Simulation summary

## KLaGeSe4 (space group P2_1, monoclinic), neutral selenium vacancy (site 1 of 4), 28-atom supercell, referenced to the pure elements
vdW-DF-C09 results
remark: doubtful: it includes the strain energy of another functional's geometry
defect formation energy: 1.7 eV

## HfZrSnN (space group P-6m2, hexagonal), neutral zirconium interstitial, 32-atom supercell, referenced to the pure elements
DFT-r2SCAN results
defect formation energy: 5.5 eV

## SrPtO3 (space group Cmcm, orthorhombic), neutral platinum vacancy, 30-atom supercell, referenced to the pure elements
MACE-MPA-0 (machine-learned potential) results
defect formation energy: 2.9 eV

## Rh5Ga2Ge (space group Pbam, orthorhombic), neutral gallium-on-rhodium antisite defect (next to 4 Ga, 1 Ge and 8 Rh), 32-atom supercell, referenced to the pure elements
DFT-r2SCAN results
defect formation energy: 0.0 eV

## CdZn4S5 (space group Cm), neutral Cd interstitial, 30-atom cell, from the pure elements
DFT-r2SCAN results
defect formation energy: 3.9 eV

## AuCu5Sn3Bi3 (space group P3m1, trigonal), neutral gold-on-copper antisite defect (site 1 of 5), 36-atom supercell, referenced to the pure elements
DFT-PBEsol results
defect formation energy: -0.3 eV

## LaAgCuGe2 (space group I-4m2, tetragonal), neutral lanthanum vacancy, 25-atom supercell, referenced to the pure elements
DFT-r2SCAN results
defect formation energy: 4.7 eV

## In5Al2As7 (space group P1, triclinic), neutral aluminum vacancy (site 2 of 2), 28-atom supercell, referenced to the pure elements
MACE-MPA-0 (machine-learned potential) results
defect formation energy: 2.5 eV

## InGa7TeSe7 (space group P3m1), neutral In-on-Ga antisite (site 4 of 7), 48-atom cell, from the pure elements
rVV10 results
defect formation energy: 0.2 eV

## CeAgCd2 (space group Fm-3m), neutral Ce vacancy, 32-atom cell, from the pure elements
DFT-PBEsol results
defect formation energy: 0.4 eV

## Mg7TiH16 (space group Fm-3m), neutral Mg vacancy (site 2 of 2), 24-atom cell, from the pure elements
DFT-HSE06 results
remark: doubtful: it includes the strain energy of another functional's geometry
defect formation energy: 2.2 eV

## Sc3NbO (space group Pm-3m, cubic), neutral oxygen vacancy, 40-atom supercell, referenced to the pure elements
DFT-HSE06 results
remark: doubtful: it includes the strain energy of another functional's geometry
defect formation energy: 5.8 eV